DFT results

[r2SCAN+U] tavorite lithium iron hydroxyphosphate: max. phonon frequency = 3503 cm⁻¹, highest zone-centre LO frequency = 3502 cm⁻¹, average phonon frequency ⟨ω⟩ = 605 cm⁻¹, Debye characteristic temperature from the first moment of the phonon spectrum = 1160 K, largest phonon band gap = 2304 cm⁻¹, zero-point energy = 112.4 meV per atom
[r2SCAN] Ba3GdRu2O9 [P63/mmc]: max. phonon frequency = 784 cm⁻¹, average phonon frequency ⟨ω⟩ = 288 cm⁻¹, Debye characteristic temperature from the first moment of the phonon spectrum = 552 K, largest phonon band gap = 56 cm⁻¹, zero-point energy = 53.5 meV per atom, c_V(298 K) = 0.337 J/g·K
[r2SCAN] CuLa3O6 [P2/m]: max. phonon frequency = 634 cm⁻¹, highest zone-centre LO frequency = 634 cm⁻¹, average phonon frequency ⟨ω⟩ = 293 cm⁻¹, Debye characteristic temperature from the first moment of the phonon spectrum = 563 K, largest phonon band gap = 0 cm⁻¹, zero-point energy = 54.6 meV per atom
[r2SCAN] ScBi3O6 [R-3]: max. phonon frequency = 656 cm⁻¹, average phonon frequency ⟨ω⟩ = 261 cm⁻¹, Debye characteristic temperature from the first moment of the phonon spectrum = 500 K, largest phonon band gap = 0 cm⁻¹, zero-point energy = 48.5 meV per atom, c_V(298 K) = 0.276 J/g·K